DFT results

formula & system & functional & remark & result \\
\hline
otherwise clean Si₀.₇₅Ge₀.₂₅(001) 2×1 surface & reaction H* + H* → H2(g) (recombinative desorption) at neighbouring atoms of two dimers in one row (Si-H and Si-H), A = 2.41 nm² per surface cell & HSE06-D3(BJ)//r2SCAN+rVV10 & not checked against measurements; one random arrangement of the alloy & reaction energy to the separated products 1.71 eV; surface reaction energy excluding product desorption 1.61 eV; desorption energy E_des (gaseous product) 0.10 eV \\
Si₃Ge:Al (P-4m2, [Al] = 7.5×10²⁰ cm⁻³, 2.08% of Si sites) & ordered alloy, periodic array of neutral dopants, site beside 2 Si and 2 Ge, at the undoped r2SCAN lattice, site symmetry mm2 & r2SCAN meta-GGA & the same calculation in HSE06 missed its lab check; another form is close in energy, and other methods may prefer it & effect of spin-orbit interaction on the optical effective mass m*_opt (pure host, rigid bands, equal hole count) 5 % \\
reaction (EtCp)* → cyclo[C(CHCH3)CHCHCHCH]* + H* on Si-terminated NiSi2(111) & - & rev-vdW-DF2 & - & r(C···H) of the scissile bond in the transition structure 1.56 angstrom; transition-state imaginary-mode wavenumber with immobile slab atoms, sign dropped 638 cm-1; q_ads(TS), net Bader charge -1.07 e; zero-point vibrational energy correction to the forward reaction barrier -0.17 eV \\
gas-phase reaction Al(N(CH3)2)Br2 → Al(N(CH3)2)Br + Br & - & CCSD(T)//PBE0-D3(BJ) & not checked against measurements & enthalpy change for the reaction at 298 K 424.7 kJ mol⁻¹ \\
bare TiN(100) surface & reaction [C6H6N]* + WF6 → F* + [C6H6N]WF5 at a full inhibitor layer of aniline (bound by aniline → C6H6N* + ½ H2; 4.5 per nm²), A = 1.78 nm² per cell & rev-vdW-DF2//r2SCAN+rVV10 & not checked against measurements; other bonds change too & energy of the separated products relative to the separated reactants 0.10 eV \\
amorphous InGaZnO₄ generated with a cooling rate of 3 K/ps & Ga atom (bonded to 4 O; 3.56 Å from the defect) at an O vacancy holding two H (charge +2; as one H on metal and a hydroxyl; the missing O was bonded to 2 In and 1 Zn; nearest metals In at 2.1 Å, Zn at 2.1 Å, In at 2.2 Å, Ga at 2.9 Å and Zn at 3.4 Å) & r2SCAN meta-GGA & not checked against measurements; a learned potential made the glass; without the cell's charged background, about 0.2 eV higher per unit of positive charge; with the core hole its sign may differ & Ga 1s binding energy shift in the initial-state approximation, relative to the Ga mean in the pristine film -0.04 eV; initial-state gallium 1s core-electron binding energy minus that of the same atom without the defect 0.11 eV \\
H₂O₂ adsorbate on a hydroxylated monoclinic ZrO₂(1̄11) surface with a bridging OH coverage of 4.5 per nm² & 0.75 intact molecules per nm² & RPBE-D3//r2SCAN+rVV10 & not checked against measurements; at best metastable, as a reacted form is lower in r2SCAN+rVV10; a bond of the surface opens & Ead (negative values indicate attraction to the surface) -1.14 eV \\
Hf-doped InGaZnO₄ (R3m, 25% of In sites substituted, 3.1×10²¹ cm⁻³) & crystalline, Ga and Zn in distinct layers, ordered neutral dopants, lattice constants fixed at pristine r2SCAN values, SOC neglected & HSE06 on r2SCAN geometries & this method missed its lab check & Fermi level position with respect to the valence band edge (EF − Ev) 4.791 eV; optical band gap widening 1.802 eV; electron conductivity effective mass 0.651 m_0; Drude plasma frequency 2.55 eV \\